## ytterbium silver silicide YbAg2Si2 in I4/mmm
r2SCAN meta-GGA results
unscreened plasma energy of free electrons: 4.41 eV
least unscreened plasma energy over polarisations: 4.16 eV
lowest plasmon: 14.93 eV
sunlight absorbed by an opaque piece: 46 %
daylight through a 10 nm film: 35 %
width of hyperbolic range: 0.00 eV

## AcNiZn intermetallic in P-6m2
r2SCAN meta-GGA results
wavelength (dip in reflectance): 530 nm
reflectance (dip in reflectance): 62 %